Calculated properties

compound	symmetry	system	method	remark	result
GaVGe	Fdd2, #43	-	r2SCAN	-	bulk modulus B 108 GPa
PdFeTi2	Fm-3m, #225	-	r2SCAN	-	largest site-resolved magnetic moment 2.13 Bohr magnetons; net magnetization 0.02 T; abs((N_↑ − N_↓)/(N_↑ + N_↓)) at EF 45 %; FM stabilisation energy against the most favourable competing order 91 meV per magnetic atom
GaCo5Mn4	P4/mmm, #123	-	r2SCAN	-	surface energy for the energetically favored orientation and termination 0.92 J/m2; electron work function for the energetically most favorable surface orientation and termination 3.80 eV
RhRu15Si16	Fm-3m, #225	-	r2SCAN	-	density 8.65 g/cm³; E_hull (compound itself excluded from the hull) 33 meV atom⁻¹; cohesive energy of the solid 6.09 eV per atom; electronic density of states at the Fermi level N(EF) 0.14 per eV per atom
Au2CuO4(211) surface	I41/a, #88	-	r²SCAN+U+rVV10	-	E_vac − EF 6.52 eV
BeZnAsI	Cc	(010) surface, against: water	HSE06, as a correction to r²SCAN+rVV10	a learned potential puts a cut that couldn't be used 0.08 J/m² lower	HSE06-calculated ionization energy (IE) 5.91 eV; EA (HSE06) 3.12 eV
Mo2Nb4Na2O17(0001) surface	P321, #150	slab: large	the study of adsorption in HSE06+D4 (starting from r²SCAN's structures)	-	OH adsorption energy (HSE06+D4) 2.48 eV
Zn2MgTe3O12	P4/m, #83	-	PBEsol	-	cell volume per atom 14.0 Å^3/atom
SnRu4Ta2Ge	I41/amd, #141	-	r2SCAN	-	bulk modulus B 252 GPa
Zr4CsSi4Te4	Cmmm, #65	-	r²SCAN+rVV10	-	modulus of elasticity in shear 30 GPa; modulus of elasticity 74 GPa
SnLa	Cmcm, #63	-	r2SCAN	-	cell volume per atom 32.2 Å^3/atom
stannite InZn2CuSe4	-	-	r2SCAN	-	modulus of elasticity in shear 27 GPa; modulus of elasticity 70 GPa